formula & space group & functional & reflectivity for light of wavelength 450 nm [%] & reflectivity for light of wavelength 550 nm [%] & reflectivity for light of wavelength 633 nm [%] & reflectivity for light of wavelength 650 nm [%] \\
\hline
YTe₂Se & Cmcm, orthorhombic & r2SCAN+rVV10 & 39 & 59 & 68 & 68 \\
La-Rh-Ir-Ga compound La₂Rh₃IrGa₄ & P4̄m2, tetragonal & DFT (r2SCAN) & 55 & 57 & 52 & 53 \\
Mg2Cu2Ga3 & C2/m & DFT (r2SCAN) & 66 & 68 & 70 & 69 \\
BaAu3Sb & Cmcm & r2SCAN+rVV10 & 50 & 56 & 53 & 54 \\
Pd-Pt-In compound Pd₇Pt₂In₃ & Fmmm, orthorhombic & DFT (r2SCAN) & 57 & 61 & 61 & 61 \\
AgZn2In & Cm & DFT (r2SCAN) & 79 & 78 & 78 & 78 \\
Mg-Cu-Al compound MgCuAl₃ & Pnma, orthorhombic & DFT (r2SCAN) & 77 & 73 & 72 & 72 \\
Mg3RuAg2In3 & P-62m & DFT (r2SCAN) & 63 & 57 & 56 & 57 \\